{"formula": "diamond cubic silicon", "case": "iron substitutional (Fe_Si), charge +1, spin 3/2, about Cs symmetry, nucleus: Si with 3 Si at 2.35 Å and 1 Fe at 2.43 Å, 2.43 Å from the atom with the most spin", "xc": "DD-PBE0 on HSE06 geometries", "remark": "not fully relaxed; may be spin-contaminated; not a gapped ground state in this method; sensitive to the k-mesh", "atomic spin population (Voronoi partitioning) [electrons]": -0.155}
{"formula": "α-quartz silica", "case": "interstitial nitrogen atom (Nᵢ), charge 0, spin 1/2, about C1 symmetry, nucleus: Si with 4 O at 1.61 Å, 4.23 Å from the atom with the most spin", "xc": "DD-PBE0 on HSE06 geometries", "atomic spin population (Voronoi partitioning) [electrons]": 0.000}
{"formula": "4H-SiC", "sg": "P63mc", "case": "Mg on Si's site next to interstitial H, 4H polytype, charge 0, spin 1/2, on the quasi-cubic site of Si, about C1 symmetry, nucleus: Mg with 1 H at 1.75 Å and 5 C at 2.00 to 2.60 Å, part of the defect, 2.07 Å from the atom with the most spin", "xc": "DD-PBE0 on HSE06 geometries", "atomic spin population (Voronoi partitioning) [electrons]": 0.047}
{"formula": "β-silicon nitride", "sg": "P6₃/m", "case": "oxygen–germanium defect pair (Oᵢ–Ge_Si), charge -1, spin 1/2, about C1 symmetry, nucleus: Si with 1 O at 1.76 Å and 4 N at 1.77 to 1.90 Å, 1.76 Å from the atom with the most spin", "xc": "HSE", "remark": "this charge is never the stable one", "atomic spin population (Voronoi partitioning) [electrons]": -0.011, "l = 0 projected spin population in the atom's PAW sphere [electrons]": -0.003, "site-projected net spin of p character (PAW sphere) [electrons]": -0.007, "d contribution to the site's PAW-sphere spin magnetisation [electrons]": -0.001}
{"formula": "ferroelectric orthorhombic hafnium oxide", "case": "carbon-on-oxygen substitution (C_O), charge -1, spin 1/2, on the O site with 4 Hf at a mean 2.18 Å, about C1 symmetry, nucleus: Hf with 6 O at 2.09 to 2.31 Å and 1 C at 2.21 Å, 2.21 Å from the atom with the most spin", "xc": "HSE", "remark": "the electron may be partly the host's own", "atomic spin population (Voronoi partitioning) [electrons]": 0.041, "l = 0 projected spin population in the atom's PAW sphere [electrons]": 0.002, "site-projected net spin of p character (PAW sphere) [electrons]": 0.006, "d contribution to the site's PAW-sphere spin magnetisation [electrons]": 0.029}